In2PSb (C2/m) was studied in r2SCAN, where its aggregate shear-wave velocity VS equals 1.973 km s⁻¹ and its ΘD (elastic) equals 227.2 K. Within HISS, PbZn3TeSe3 (Pm) is found to have an aggregate shear-wave velocity VS of 1.549 km s⁻¹ and a ΘD (elastic) of 173.2 K. Within SevenNet-0 (machine-learned potential), Lu2Mn3NiGe4 (C222) is found to have an aggregate shear-wave velocity VS of 1.843 km s⁻¹ and a ΘD (elastic) of 244.5 K. Sr2Lu2AgAuS6 (Amm2) was studied in PET-OMAD-S (machine-learned potential), where its aggregate shear-wave velocity VS equals 1.756 km s⁻¹ and its ΘD (elastic) equals 210.8 K. Cs2Al2SeS3 (Pm) was studied in PBEsol, where its aggregate shear-wave velocity VS equals 1.354 km s⁻¹ and its ΘD (elastic) equals 139.4 K. BaSrSnGe (Amm2) was studied in HSE06, where its aggregate shear-wave velocity VS equals 2.135 km s⁻¹ and its ΘD (elastic) equals 216.5 K. Li6H5F (C2/m) was studied in LDA, where its aggregate shear-wave velocity VS equals 6.328 km s⁻¹ and its ΘD (elastic) equals 1044 K. CdHg5Se2Te4 (C2) was studied in PBEsol, where its aggregate shear-wave velocity VS equals 1.356 km s⁻¹ and its ΘD (elastic) equals 142.5 K. Within MACE-MPA-0 (machine-learned potential), Cu4SiGeS4Te2 (Cm) is found to have an aggregate shear-wave velocity VS of 2.196 km s⁻¹ and a ΘD (elastic) of 264.7 K. Within PBEsol, Ag2In2Zr2Te3Se3 (Pm) is found to have an aggregate shear-wave velocity VS of 1.636 km s⁻¹ and a ΘD (elastic) of 182.1 K. LiInMn2Sn2 (Imma) was studied in PBEsol, where its aggregate shear-wave velocity VS equals 1.834 km s⁻¹ and its ΘD (elastic) equals 228.4 K. Ca2Y2AgAuSe2Te4 (Amm2) was studied in PBEsol, where its aggregate shear-wave velocity VS equals 1.940 km s⁻¹ and its ΘD (elastic) equals 217.0 K. Within PBEsol, FeNiF6 (R-3) is found to have an aggregate shear-wave velocity VS of 2.893 km s⁻¹ and a ΘD (elastic) of 414.8 K. GaAlS2Se (Cm) was studied in PBEsol, where its aggregate shear-wave velocity VS equals 2.456 km s⁻¹ and its ΘD (elastic) equals 287.3 K. Fe6ZnSi (P4/mmm) was studied in PBEsol, where its aggregate shear-wave velocity VS equals 3.106 km s⁻¹ and its ΘD (elastic) equals 466.5 K. Within PET-OMat-S+D3(BJ) (machine-learned potential), Li2MgGeSe2S2 (C2) is found to have an aggregate shear-wave velocity VS of 2.230 km s⁻¹ and a ΘD (elastic) of 266.3 K. Ti5SiMo2Ru4 (I4/mmm) was studied in SevenNet-0 (machine-learned potential), where its aggregate shear-wave velocity VS equals 2.445 km s⁻¹ and its ΘD (elastic) equals 335.9 K. Sc4As3Te (Cmmm) was studied in HSE06, where its aggregate shear-wave velocity VS equals 3.377 km s⁻¹ and its ΘD (elastic) equals 400.4 K. Within PBEsol, AgBS2 (P21) is found to have an aggregate shear-wave velocity VS of 2.191 km s⁻¹ and a ΘD (elastic) of 279.2 K. Within r2SCAN, GaVO4 (gallium orthovanadate) (Cmcm) is found to have an aggregate shear-wave velocity VS of 3.772 km s⁻¹ and a ΘD (elastic) of 552.8 K. MgCdZnSe3 (Imm2) was studied in PBEsol, where its aggregate shear-wave velocity VS equals 1.953 km s⁻¹ and its ΘD (elastic) equals 222.2 K. Within PBEsol, Co3Nb2O8 (P-1) is found to have an aggregate shear-wave velocity VS of 3.163 km s⁻¹ and a ΘD (elastic) of 482.2 K. Cs2Li3H5 (C2/m) was studied in PBEsol, where its aggregate shear-wave velocity VS equals 2.040 km s⁻¹ and its ΘD (elastic) equals 264.9 K. SrPbS2 (P4/mmm) was studied in PBEsol, where its aggregate shear-wave velocity VS equals 2.341 km s⁻¹ and its ΘD (elastic) equals 261.6 K.